First-principles data

## FePdAs₆ [C2/m, no. 12]
HSE06 results
calculated E_gap: 0.00 eV

## InBi₂ [I4/mmm, no. 139]
r2SCAN+rVV10 results
average In Bader charge: 0.22 e
average Bi Bader charge: -0.11 e

## Rb2Au2ThSe4 [C2/m]
r2SCAN+rVV10 results
zz component of the Rb electric-field-gradient tensor in its principal axis system: -1.97 ×10²¹ V/m²
electric field gradient asymmetry η at the rubidium nucleus: 0.07
absolute value of eQV_zz/h at the rubidium nucleus: 6.36 MHz
highest ν_NQR(Rb): 3.18 MHz
zz component of the Th electric-field-gradient tensor in its principal axis system: 16.1 ×10²¹ V/m²
electric field gradient asymmetry η at the thorium nucleus: 0.57

## BiF₄ [I4/mmm, no. 139]
r2SCAN+rVV10 results
splitting of the top two valence bands: 1.19 eV

## Y₂Ag₄Al₃ [Fmmm, no. 69]
r²SCAN results
density of states at the Fermi level: 0.33 per eV per atom

## MgFeRhPd [F4̄3m, no. 216]
r²SCAN results
enthalpy of formation: -0.38 eV per atom

## Nb₂Ru₃In₂ [R3̄m, no. 166]
r²SCAN results
zz component of the Nb electric-field-gradient tensor in its principal axis system: 9.44 ×10²¹ V/m²
electric field gradient asymmetry η at the niobium nucleus: 0.00
absolute value of eQV_zz/h at the niobium nucleus: 73.1 MHz
highest ν_NQR(Nb): 12.2 MHz
zz component of the In electric-field-gradient tensor in its principal axis system: -6.71 ×10²¹ V/m²
electric field gradient asymmetry η at the indium nucleus: 0.00

## NdPt₃B [P4mm, no. 99]
r²SCAN results
remark: metallic, and in good metals electrons carry most of the heat
Wiedemann–Franz estimate of κ_e at T = 300 K: 88 W/(m·K)
B/G ratio: 2.81
compressional wave velocity: 4.28 km s⁻¹
shear wave velocity: 2.10 km s⁻¹
average acoustic velocity: 2.36 km s⁻¹
Debye temperature: 276 K
theoretical minimum κ_L: 0.73 W/(m·K)

## ScPt₆Sb [P4/mmm, no. 123]
r²SCAN results
optical reflectivity R at 450 nm: 59 %
optical reflectivity R at 550 nm: 57 %
optical reflectivity R at 633 nm: 56 %
optical reflectivity R at 650 nm: 55 %

## Mg₄In₅Al [P4/mmm, no. 123]
r²SCAN results
400–700 nm absorption cross section per volume of a sphere in water in the small-particle limit: 4.4 μm²/μm³
700–1350 nm absorption cross section per volume of a sphere in water in the small-particle limit: 1.9 μm²/μm³

## CsCl₅ [C2/m, no. 12]
r2SCAN+rVV10 results
calculated min. direct gap: 2.67 eV

## Ba₂Sb [I4/mmm, no. 139]
r2SCAN+rVV10 results
real part of the dielectric function at 633 nm: 11
imaginary permittivity ε″ at 633 nm: 6.6

## CmZnPO [R3̄m, no. 166]
r²SCAN results
electron occupation of the 3p subshell per phosphorus atom: 4.5
occupied P 3p band centre relative to the VBM: -2.85 eV
electron occupation of the 2p subshell per oxygen atom: 4.8
occupied O 2p band centre relative to the VBM: -4.37 eV

## CsLi₂NbS₄ [I4̄2m, no. 121]
r2SCAN+rVV10 results
enthalpy of formation: -1.34 eV per atom

## Mg₄InGa₃ [P4/mmm, no. 123]
r²SCAN results
real part of the dielectric function at 633 nm: -21
imaginary permittivity ε″ at 633 nm: 2.4

## boron trichloride [P6₃/m, no. 176]
r2SCAN+rVV10 results
enthalpy of formation: -1.17 eV per atom

## InGa₁₄Al [Amm2, no. 38]
r²SCAN results
In 5s partial density of states at the Fermi level per eV per In atom: 0.11
In 5p partial density of states at the Fermi level per eV per In atom: 0.21
Ga 4s partial density of states at the Fermi level per eV per Ga atom: 0.11
Ga 4p partial density of states at the Fermi level per eV per Ga atom: 0.24
Al 3p partial density of states at the Fermi level per eV per Al atom: 0.21

## LiTa3O8 [P21/c]
r2SCAN + SOC results
r2SCAN band gap with spin-orbit coupling: 4.13 eV

## Eu₂SF₂ [P3̄m1, no. 164]
r²SCAN results
net magnetization: 1.63 T

## TiNb₂Sn [P4₂/mmc, no. 131]
r²SCAN results
zz component of the Ti electric-field-gradient tensor in its principal axis system: 1.06 ×10²¹ V/m²
electric field gradient asymmetry η at the titanium nucleus: 0.00
absolute value of eQV_zz/h at the titanium nucleus: 6.31 MHz
highest ν_NQR(Ti): 1.35 MHz
zz component of the Nb electric-field-gradient tensor in its principal axis system: 5.22 ×10²¹ V/m²
electric field gradient asymmetry η at the niobium nucleus: 0.26

## La₅O₄(TeO₃)₂Br₃ [C2/m, no. 12]
r²SCAN results
b-axis electron effective mass: 0.54 m_e
m_e* (2° from c*): 2.3 m_e

## C₅H₆N₃Br [P1̄, no. 2]
r2SCAN+rVV10 results
elastic constant C11: 14.0 GPa
elastic constant C12: 8.4 GPa
elastic constant C13: 7.2 GPa
elastic constant C22: 25.5 GPa
elastic constant C23: 3.7 GPa
elastic constant C33: 28.4 GPa

## La₂As₄O₉ [P1̄, no. 2]
r2SCAN shifted to the HSE06 gap results
static index of refraction (electronic only): 1.92
electronic contribution to the dielectric constant: 3.70
n at 589 nm: 1.97
long-wavelength Δn: 0.060
refractive-index anisotropy at 589 nm: 0.065
V-number: 30

## β-K2SO4-type cesium selenate
r²SCAN results
elastic constant C11: 42.0 GPa
elastic constant C12: 16.9 GPa
elastic constant C13: 16.4 GPa
elastic constant C22: 39.5 GPa
elastic constant C23: 16.5 GPa
elastic constant C33: 39.8 GPa